First-principles data

compound; space group; case; theory; remark; Seebeck coefficient at 300 K (doping 1e+18 per cm³) [μV/K]; Seebeck coefficient at 300 K (doping 1e+19 per cm³) [μV/K]; Seebeck coefficient at 300 K (doping 1e+20 per cm³) [μV/K]; Seebeck coefficient at 300 K (doping 1e+21 per cm³) [μV/K]
YIr4B4; P42/n; electrons; HSE06 + SOC; -; 10; 10; 11; 9
monoclinic lithium trititanate (Li2Ti3O7); No. 11; n-type carriers; HSE06 + SOC; -; -663; -464; -266; -84
orthorhombic CaIn4Rh; No. 51; holes in the valence band; r2SCAN + SOC; The undoped crystal's own electrons and holes change the coefficient by 10 μV/K or more up to 10²¹ per cm³ at 300 K, up to 10²¹ at 600 K and up to 10²¹ at 900 K, and the second set's often at heavier doping and lower temperature too. Those values, of which some even have their sign reversed, hang on the overlap, and on giving electrons and holes the same relaxation time. HSE06 gives these bands no gap; 0; 0; 0; -1
monoclinic KOTl; No. 12; holes in the valence band; HSE06 + SOC; -; 607; 410; 219; 71